We ran PET-OMat-S (machine-learned potential) on substitutional Zr on the Nb site in rhombohedral HfNbW2C3 (hafnium niobium tungsten carbide) in R3m (1 of 4 replaced) and found that its substitutional energy is -0.17 eV.
We ran SevenNet-0 (machine-learned potential) on substitutional C on the N site (site 2 of 7) in monoclinic In5GaAlN7 (indium gallium aluminum nitride) in Cm (1 of 21 replaced) and found that its substitutional energy is 2.49 eV.
When substitutional Cl on the S site (site 3 of 3) in trigonal MoTiS3Se in P3m1 (1 of 12 replaced) is calculated with PBE+D3(BJ), the substitutional energy is -0.69 eV.
We ran DFT-LDA on substitutional Y on the Mg site (site 2 of 2) in rhombohedral Mg2Zn5O7 (magnesium zinc oxide) in R3m (1 of 6 replaced) (remark: doubtful: it includes the strain energy of another functional's geometry) and found that its substitutional energy is -0.33 eV.
When C substituting for N (site 3 of 3) in HfZrTiN3 in C2 (1 in 15) is calculated with SevenNet-0 (machine-learned potential), the substitutional energy is 1.41 eV.
We ran PET-OMat-S (machine-learned potential) on substitutional Sn on the Pt site (site 3 of 4) in triclinic Pt2PbO4 (platinum lead oxide) in P-1 (1 of 8 replaced) and found that its substitutional energy is -0.94 eV.
When substitutional Se on the I site (site 1 of 5) in trigonal Pb3BrI5 in P3m1 (1 of 20 replaced) is calculated with SevenNet-0 (machine-learned potential) (remark: doubtful: it includes the strain energy of another functional's geometry), the substitutional energy is 1.15 eV.
When substitutional Sb on the Ti site (site 2 of 2) in monoclinic TiSiO4 (titanium orthosilicate) in P2 (1 of 6 replaced) is calculated with MACE-MPA-0 (machine-learned potential), the substitutional energy is 6.24 eV.
When substitutional Ga on the Si site (site 4 of 4) in trigonal MoSi4C5 in P3m1 (1 of 16 replaced) is calculated with SevenNet-l3i5 (machine-learned potential), the substitutional energy is 1.43 eV.
We ran r²SCAN on substitutional Pb on the Ge site in rhombohedral ordered NiGe0.25Si0.75 in R3 (1 of 4 replaced) and found that its substitutional energy is 2.14 eV.
We ran MACE-MPA-0 (machine-learned potential) on substitutional Fe on the Co site (next to 6 Si and 2 Zr) in orthorhombic Zr3Co2Ni2Si5 (zirconium cobalt nickel silicide) in Pmm2 (1 of 4 replaced) and found that its substitutional energy is 0.29 eV.
We ran GGA-PBEsol on Sb substituting for Ca in Li3CaMnN3 in R-3 (1 in 4) (remark: doubtful: it includes the strain energy of another functional's geometry) and found that its substitutional energy is 4.41 eV.
When substitutional I on the Te site in hexagonal WSeTe in P63mc (1 of 8 replaced) is calculated with PBE+D3(BJ), the substitutional energy is 0.92 eV.
We ran PET-OMat-S+D3(BJ) (machine-learned potential) on substitutional Hg on the Ga site (site 2 of 4) in trigonal ordered GaTe0.25Se0.5S0.25 in P3m1 (1 of 16 replaced) and found that its substitutional energy is 1.00 eV.
When substitutional O on the N site (next to 3 Hf and 3 Zr) in rhombohedral Zr2Hf2CN3 in R-3m (1 of 12 replaced) is calculated with MACE-MPA-0 (machine-learned potential), the substitutional energy is -1.53 eV.
We ran GGA-PBEsol on substitutional Ge on the P site (site 2 of 3) in triclinic ordered AlP0.75Sb0.25 in P1 (1 of 12 replaced) and found that its substitutional energy is 1.83 eV.